Calculated properties

Q: What does DFT (r2SCAN) give for an O atom (neighbours Ga at 1.79 Å (which has 4 O), Zn at 1.93 Å (5 O), In at 2.02 Å (4 O); 2.49 Å from the defect) at an O vacancy with one H 2.4 Å away (charge 0; as H on metal; the missing O was bonded to 2 In, 1 Ga and 1 Zn; the metals nearest to the vacant site are In at 2.0 Å, In at 2.1 Å, Ga at 2.2 Å, Zn at 2.5 Å and Zn at 3.6 Å) in In-Ga-Zn oxide (amorphous, 1:3:2 metal atomic ratio) (remark: not checked against measurements; a learned potential made the glass; this form is never the stable one in HSE06)?
A: The isotropic ¹⁷O hyperfine constant a_iso is -30.0 MHz, the ¹⁷O hyperfine coupling Axx (smallest-magnitude principal value) is -19.6 MHz, the principal ¹⁷O hyperfine coupling constant of intermediate magnitude is -19.7 MHz and the ¹⁷O HFC tensor principal value of greatest magnitude is -50.7 MHz.

Task: estimate the harmonic transition-state theory on r²SCAN+rVV10//rev-vdW-DF2 result for the reaction H2O2* → 2 OH* on Rh(111) precovered with 2.5 Me-amd per nm² (1.57 nm² cell, Me-amd: N,N'-dimethylacetamidinate) (remark: the same calculation in rev-vdW-DF2 missed its lab check on clean surfaces' barriers; the slab's lower magnetic state isn't used).
Answer: log10 of the forward rate constant in s⁻¹ at 200 °C 11.8, log10 of the forward rate constant in s⁻¹ at 300 °C 11.9, log10 of the forward rate constant in s⁻¹ at 400 °C 11.9 and log10 of the backward rate constant in site⁻¹ s⁻¹ at 300 °C and unit coverages -13.5